formula  space group  case  theory  optical dielectric constant (AMSET input)
CdGaSbTe  Pca21  temperature: 600, bands: hse06, carriers: holes, doping: 19  perturbation theory (r²SCAN)  10.3
BaMgO2  P3121  -  perturbation theory (r²SCAN)  3.4
CaCuAs  P6₃/mmc, no. 194  -  perturbation theory (r²SCAN)  12.6
Cu₂InAlSe₃S  P1, no. 1  -  perturbation theory (r²SCAN)  8.1
AlSiCN  P3m1, no. 156  -  perturbation theory (r²SCAN)  5.4
LaYO₂(O₂)  Cm, no. 8  -  perturbation theory (r²SCAN)  4.0
Sb2Se3  Pnma  -  perturbation theory (r²SCAN)  14.9
wurtz-stannite Cu₂MgSiSe₄  -  -  perturbation theory (r²SCAN)  7.0
RbCuO₂  Cmcm, no. 63  -  perturbation theory (r²SCAN+U)  3.6
KSi (potassium silicide)  I4₁/acd, no. 142  -  perturbation theory (r²SCAN)  6.2
LiCuIn₂Te₄  I-4, no. 82  -  perturbation theory (r²SCAN)  8.8
RbSbBrF₃  P-1, no. 2  -  perturbation theory (r²SCAN)  2.9
Ba2YGaTe5  Cmc21  -  perturbation theory (r²SCAN)  7.6
chalcopyrite lithium gallium telluride  -  -  perturbation theory (r²SCAN)  6.6
CdSiAsP  I2₁2₁2₁, no. 24  -  perturbation theory (r²SCAN)  10.4
Cu₂Ga₂SeS₃  C2, no. 5  -  perturbation theory (r²SCAN)  7.9
ZnSnSbP  Cc  -  perturbation theory (r²SCAN)  14.0
AgMg2InSe4  Cm  -  perturbation theory (r²SCAN)  5.9
Sr3As4  Fdd2  -  perturbation theory (r²SCAN)  9.6
Sc₂TeSe₂  Immm, no. 71  -  perturbation theory (r²SCAN)  9.8
BiPdSbO₆  P312, no. 149  -  perturbation theory (r²SCAN)  6.9
NaMg(SO₄)F·2H₂O  P2₁/m, no. 11  -  perturbation theory (r²SCAN)  2.2
zinc-blende gallium phosphide  F-43m, no. 216  -  perturbation theory (r²SCAN)  9.3
ZnInGaTe4  I-4  -  perturbation theory (r²SCAN)  9.0